First-principles data

* Sc2FeIn (#123): PBEsol energy of formation -0.4 eV per atom
* CsRb2Ag3As2 (#166): LAK (remark: doubtful: it includes the strain energy of another functional's geometry) energy of formation -0.5 eV per atom